## vapor-phase conversion of MoOCl4 and AlI3 into MoOCl3I and AlClI2 by exchange of ligands
ωB97X-D3(BJ) results
length of the reacting Mo–Cl bond in the first reactant: 2.27 Å
MBO of the reacting Mo–Cl bond in reactant 1: 1.09
atomic charge of Mo in the first reactant from Hirshfeld population analysis: 0.82 e
Al–I interatomic distance for the bond undergoing reaction in the second reactant: 2.43 Å
Mayer bond order of the second reactant's reacting aluminum–iodine bond: 1.29
Al Hirshfeld charge (reactant 2): 0.35 e

## saddle point for the gas-phase MoO2Cl2 + Al(C2H5)3 → MoO2(C2H5)Cl + Al(C2H5)2Cl ligand-exchange reaction, singlet reaction channel
ωB97X-D3(BJ) results
Mo···Cl separation in the bond undergoing cleavage: 2.23 Å
bond order (Mayer) of the Mo–Cl bond undergoing cleavage: 1.09
Al···C separation in the bond undergoing cleavage: 2.01 Å
bond order (Mayer) of the Al–C bond undergoing cleavage: 0.90
incipient Mo–C bond distance: 3.21 Å
Mo–C Mayer bond order (forming bond): 0.16

## reactant complex of the gas-phase ligand exchange MoCp2Cl2 + AlH3 → MoHCp2Cl + AlH2Cl, multiplicity = 1
ωB97X-D3(BJ) results
d(Mo–Cl) for the bond broken by the reaction: 2.48 Å
MBO of the Mo–Cl bond that breaks in the reaction: 0.71
d(Al–H) for the bond broken by the reaction: 1.61 Å
MBO of the Al–H bond that breaks in the reaction: 0.90
separation of the molybdenum and hydrogen atoms between which the reaction forms a bond: 3.71 Å
Mayer bond order of the new Mo–H bond made by the reaction: 0.00

## reactant complex (RC) of the protolysis MoO2Cl2(g) + H2O2(g) → MoO2(OOH)Cl(g) + HCl(g), multiplicity = 1
ωB97X-D3(BJ) results
d(Mo–Cl) for the bond broken by the reaction: 2.27 Å
MBO of the Mo–Cl bond that breaks in the reaction: 0.95
d(H–O) for the bond broken by the reaction: 0.97 Å
MBO of the H–O bond that breaks in the reaction: 0.95
separation of the molybdenum and oxygen atoms between which the reaction forms a bond: 2.55 Å
Mayer bond order of the new Mo–O bond made by the reaction: 0.23

## gas-phase ligand exchange MoH2Cp2 + AlCl3 → MoH2CpCl + AlCpCl2
ωB97X-D3(BJ) results
r_Mo–Cl (new bond in product 1): 2.25 Å
MBO of the newly formed Mo–Cl bond in product 1: 0.99
partial atomic charge (Hirshfeld) on Mo in product 1: 0.41 e
new Al–C bond length in the second product: 2.19 Å
BO_Mayer(Al–C) of the new bond in product 2: 2.18
Hirshfeld charge of the aluminum atom in the second product: 0.46 e

## intermediate minimum on the potential energy surface for the gas-phase ligand exchange MoO2Cl2 + AlH3 → MoH(O)2Cl + AlH2Cl, singlet state, old and new bonds both present
ωB97X-D3(BJ) results
d(Mo–Cl) for the bond broken by the reaction: 2.51 Å
MBO of the Mo–Cl bond that breaks in the reaction: 0.55
d(Al–H) for the bond broken by the reaction: 1.72 Å
MBO of the Al–H bond that breaks in the reaction: 0.39
separation of the molybdenum and hydrogen atoms between which the reaction forms a bond: 1.82 Å
Mayer bond order of the new Mo–H bond made by the reaction: 0.51

## product complex of the gas-phase ligand exchange MoO2Cl2 + Al(N(CH3)2)3 → MoO2(N(CH3)2)Cl + Al(N(CH3)2)2Cl, multiplicity = 1
ωB97X-D3(BJ) results
d(Mo–Cl) for the bond broken by the reaction: 4.07 Å
MBO of the Mo–Cl bond that breaks in the reaction: 0.00
d(Al–N) for the bond broken by the reaction: 3.86 Å
MBO of the Al–N bond that breaks in the reaction: 0.00
separation of the molybdenum and nitrogen atoms between which the reaction forms a bond: 1.87 Å
Mayer bond order of the new Mo–N bond made by the reaction: 1.26

## gaseous MoCl3I, name: trichloroiodomolybdenum
ωB97X-D3(BJ) results
center-to-ligand Mo-Cl separation: 2.220 Å
Mo–I distance: 2.541 Å
bond angle ∠(Cl–Mo–Cl): 112 deg
Cl-Mo-I bond angle: 107 deg